First-principles data

Crystal	Symmetry	Case	Functional	Surface energy γ [J/m2]
ThPdSi	I41md	(101) surface	r²SCAN	1.63